Calculations on Co5 In1 Ti4 [P4/mmm] with DFT (r2SCAN) yield a 11 component of the elastic stiffness tensor in Voigt notation of 270 GPa, a 12 component of the elastic stiffness tensor in Voigt notation of 101 GPa, a 13 component of the elastic stiffness tensor in Voigt notation of 93.9 GPa, a 33 component of the elastic stiffness tensor in Voigt notation of 261 GPa, a 44 component of the elastic stiffness tensor in Voigt notation of 90.5 GPa and a 66 component of the elastic stiffness tensor in Voigt notation of 98.0 GPa. Calculations on Ir1 Zr5 [C2/m] with DFT (r2SCAN) yield a 44 component of the elastic stiffness tensor in Voigt notation of 47.4 GPa, a 55 component of the elastic stiffness tensor in Voigt notation of 50.2 GPa, a 66 component of the elastic stiffness tensor in Voigt notation of 50.5 GPa, a 15 component of the elastic stiffness tensor in Voigt notation of -6.3 GPa, a 25 component of the elastic stiffness tensor in Voigt notation of -7.2 GPa and a 35 component of the elastic stiffness tensor in Voigt notation of 17.3 GPa.